Computed values

formula  system  functional  remark  result
Ta(CH<sub>3</sub>O)(ads) on Al<sub>3</sub>Ta(110) with Al termination  -  rev-vdW-DF2  -  Bader charge on the adsorbate (net) -0.50 e; change in work function due to adsorption of one adsorbate per 1.4 nm² -0.31 eV; highest harmonic vibrational frequency of the adsorbate 2996 cm⁻¹
atomic Ni adsorbed on Al/Ni-terminated NiAl(110) precovered with 6.4 Al(CH3) per nm²  periodic surface cell of 0.94 square nanometres  rev-vdW-DF2  -  Bader charge on the adsorbate (net) -2.53 e; work-function difference between the surface with and without the adsorbate 0.28 eV; highest harmonic vibrational frequency of the adsorbate 217 cm⁻¹
H(ads) on Ru(10-15) predosed with O to 11.8 atoms per nm²  periodic surface cell of 1.35 square nanometres  rev-vdW-DF2  the search may have missed a lower arrangement of the layer  Bader charge on the adsorbate (net) -0.21 e; work-function difference between the surface with and without the adsorbate -0.15 eV; highest harmonic vibrational frequency of the adsorbate 1271 cm⁻¹
acetylacetone (enol) adsorbed on Si0.5Ge0.5(100), with OH on each dimer's Si and H on its Ge, on alternate sides of the row  molecular adsorption, coverage 0.82 nm⁻²  r²SCAN+rVV10  one random arrangement of the alloy; at best metastable, as a reacted form is lower in r2SCAN+rVV10  Bader charge on the adsorbate (net, positive for electron loss) 0.04 e; adsorption-induced vacuum level shift -0.56 eV
adsorbed CH<sub>3</sub>C(O)<sub>2</sub>CHC(CH<sub>3</sub>)O on Ir(211)  -  rev-vdW-DF2  -  Bader charge on the adsorbate (net) -1.13 e; change in work function due to adsorption of one adsorbate per 1.09 nm² -0.40 eV; highest harmonic vibrational frequency of the adsorbate 3049 cm⁻¹
Sn(NMe2)4 adsorbed on β-Si3N4(0001) with 6.0 F and 6.0 NH per nm²  molecular adsorption, coverage 0.67 nm⁻²  r²SCAN+rVV10  -  Bader charge on the adsorbate (net, positive for electron loss) 0.05 e; adsorption-induced vacuum level shift -0.26 eV
SiH3(NMe2) adsorbed on hydroxylated anatase TiO2(001), with 4.7 terminal OH per nm²  coverage 0.78 per nm², intact  r²SCAN+rVV10  the real surface's reconstruction is left out  Bader charge on the adsorbate (net, positive for electron loss) 0.32 e; adsorption-induced vacuum level shift -0.44 eV
adsorbed CHCCC on Mo(110)  -  rev-vdW-DF2  -  Bader charge on the adsorbate (net) -2.11 e; change in work function due to adsorption of one adsorbate per 1.12 nm² -0.07 eV; highest harmonic vibrational frequency of the adsorbate 2950 cm⁻¹
HfCl4 adsorbed on GaN(10-10), with one NH2 on each top Ga and one H on each top N  coverage 1.01 per nm², intact  r²SCAN+rVV10  -  Bader charge on the adsorbate (net, positive for electron loss) -0.16 e; adsorption-induced vacuum level shift 2.05 eV
Rh(CH<sub>2</sub>CHCH<sub>2</sub>)<sub>2</sub> on CO-precovered Rh(111) (5.7 CO/nm²)  periodic surface cell of 1.57 square nanometres  rev-vdW-DF2  -  Bader charge on the adsorbate (net) 0.31 e; work-function difference between the surface with and without the adsorbate -0.87 eV; highest harmonic vibrational frequency of the adsorbate 3106 cm⁻¹
CH(ads) on TiN(100) with N/Ti termination  -  rev-vdW-DF2  -  Bader charge on the adsorbate (net) -0.28 e; change in work function due to adsorption of one adsorbate per 1.07 nm² 0.20 eV; highest harmonic vibrational frequency of the adsorbate 2890 cm⁻¹
adsorbed CH<sub>2</sub> on the hydroxylated (-111) surface of monoclinic HfO<sub>2</sub>, with 2.3 terminal and 2.3 bridging OH groups per nm²  molecular adsorption, coverage 0.76 nm⁻²  r²SCAN+rVV10  at best metastable, as a reacted form is lower in r2SCAN+rVV10; a bond of the surface opens  Bader charge on the adsorbate (net, positive for electron loss) -0.02 e; adsorption-induced vacuum level shift 0.01 eV; magnitude of the net Hirshfeld spin moment on the adsorbate 0.00 μB
CH<sub>3</sub>N(CH)CCH<sub>2</sub>(ads) on CoAl(110) with Al/Co termination  -  rev-vdW-DF2  -  Bader charge on the adsorbate (net) -1.08 e; change in work function due to adsorption of one adsorbate per 0.91 nm² -1.17 eV; highest harmonic vibrational frequency of the adsorbate 3055 cm⁻¹
ReO3Me adsorbed on α-cristobalite SiO2(101) with 4.9 single silanols per nm²  molecular adsorption, coverage 0.61 nm⁻²  r²SCAN+rVV10  -  Bader charge on the adsorbate (net, positive for electron loss) 0.01 e; adsorption-induced vacuum level shift 0.12 eV
GeH<sub>4</sub> adsorbate on the clean (111) surface of copper  molecular adsorption, coverage 1.14 nm⁻²  r²SCAN+rVV10  at best metastable, as a reacted form is lower in r2SCAN+rVV10  Bader charge on the adsorbate (net, positive for electron loss) 0.02 e; ΔΦ<sub>ads</sub> -0.56 eV
adsorbed CCHC(CHC)CHC on Ni(111)  -  rev-vdW-DF2  -  Bader charge on the adsorbate (net) -1.34 e; change in work function due to adsorption of one adsorbate per 0.85 nm² -0.64 eV; highest harmonic vibrational frequency of the adsorbate 3036 cm⁻¹
AlMe2Cl adsorbed on bare WC(0001), ending in W  molecular adsorption, coverage 1.14 nm⁻²  r²SCAN+rVV10  at best metastable, as a reacted form is lower in r2SCAN+rVV10  Bader charge on the adsorbate (net, positive for electron loss) -0.28 e; ΔΦ<sub>ads</sub> -0.66 eV
adsorbed CHCHCHCHCH on Co(0001)  -  rev-vdW-DF2  -  Bader charge on the adsorbate (net) -1.10 e; change in work function due to adsorption of one adsorbate per 0.85 nm² -0.78 eV; highest harmonic vibrational frequency of the adsorbate 3010 cm⁻¹
SiF2I adsorbed on Si-terminated ZrSi2(021) (axes c < a < b)  -  rev-vdW-DF2  -  Bader charge on the adsorbate (net) -0.45 e; change in work function due to adsorption of one adsorbate per 0.92 nm² 0.07 eV; highest harmonic vibrational frequency of the adsorbate 872 cm⁻¹
N2 adsorbed on hydroxylated hexagonal La2O3(0001), with 10.0 OH per nm²  coverage 0.83 per nm², intact  r²SCAN+rVV10  one of several forms of this termination; the surface is metastable, as it has a lower form  Bader charge on the adsorbate (net, positive for electron loss) -0.03 e; adsorption-induced vacuum level shift 0.01 eV
CH<sub>3</sub>CH(CH<sub>3</sub>)NCHC(ads) on NiSi<sub>2</sub>(111) with Si termination  -  rev-vdW-DF2  -  Bader charge on the adsorbate (net) -1.67 e; change in work function due to adsorption of one adsorbate per 1.15 nm² -0.89 eV; highest harmonic vibrational frequency of the adsorbate 3021 cm⁻¹
hexafluorobutadiene adsorbed on amorphous Al2O3 with 7.2 F per nm²  coverage 0.90 per nm², intact  r²SCAN+rVV10  one small patch, and a learned potential made the glass; the surface is metastable, as it has a lower form  Bader charge on the adsorbate (net, positive for electron loss) -0.01 e; adsorption-induced vacuum level shift -0.63 eV
SiH3SiH2SiH2 adsorbed on Si-terminated C54-TiSi2(111) precovered with 8.8 Br per nm²  1.36 nm² cell  rev-vdW-DF2  the surface itself rearranges; the layer rearranges into a higher form than its reference, and a lower one may exist; the layer has a lower arrangement that the search missed; the search may have missed a lower arrangement of the layer; may include a further rebuilding of the surface; the layer is metastable  Bader charge on the adsorbate (net) 0.22 e; work-function difference between the surface with and without the adsorbate -0.13 eV; highest harmonic vibrational frequency of the adsorbate 2166 cm⁻¹
O2 adsorbed on hydroxylated bixbyite Y2O3(111), with 3.1 bridging OH per nm²  coverage 0.52 per nm², intact  r²SCAN+rVV10  the gap nearly closes, so it's sensitive to the cell and method  Bader charge on the adsorbate (net, positive for electron loss) -0.11 e; adsorption-induced vacuum level shift 0.00 eV; magnitude of the net Hirshfeld spin moment on the adsorbate 1.86 μB